First-principles data

With r2SCAN+rVV10, we obtain for monoclinic C18H14N2 [C2/c] a N-site V_zz of -8.91 ×10²¹ V/m², an electric field gradient asymmetry η at the nitrogen nucleus of 0.18, a magnitude of the N quadrupole coupling constant of 4.40 MHz and a highest pure quadrupole resonance frequency of nitrogen of 3.51 MHz.
Calculations on cubic ZrVCo4 [F-43m] with r²SCAN yield a magnetic polarization J of 1.07 T and a spin polarization of the density of states at the Fermi level of -65 %.
Calculations on orthorhombic CuPtAsSe2 [Cmc21] with r²SCAN yield an interband contribution to ε_2 at 0.5 eV of 4.9, an interband contribution to ε_2 at 0.75 eV of 12, an interband contribution to ε_2 at 1 eV of 19, an interband contribution to ε_2 at 1.25 eV of 17, an interband contribution to ε_2 at 1.5 eV of 18 and an interband contribution to ε_2 at 2 eV of 18.
Calculations on Sc2Zn3Ge [Pmm2] with r²SCAN yield an occupation n_4p per Ge atom of 3.6 and a Ge 4p-band center vs. E_F (occupied states) of -3.35 eV.